zinc-blende aluminium arsenide, pressurized to 1 GPa / WC / reciprocal of the direction-averaged inverse hole effective mass: 0.235 m_e